face-centered cubic lithium metal; WC (remark: doubtful: it includes the strain energy of another functional's geometry); E − E_bcc: 1.26 meV per atom